Calculated properties

Q: What does r2SCAN+rVV10 give for the reaction O-[C3H9Si]* + Ru(EtCp)2 → O-Ru(EtCp)* + [C3H9Si]EtCp (Ru(EtCp)2 = bis(ethylcyclopentadienyl)ruthenium) at a full inhibitor layer of (dimethylamino)trimethylsilane (bound by SiMe3(NMe2) + H* → SiC3H9* + C2H7N; 3.1 per nm²) on hydroxylated m-HfO₂(1̄11) (2.3 terminal OH/nm², 2.3 bridging OH/nm²) (1.31 nm² cell) (remark: not checked against measurements; crowded by its periodic images; from a constrained structure, not a true saddle)?
A: The activation barrier (from the adsorbed state) is 6.00 eV.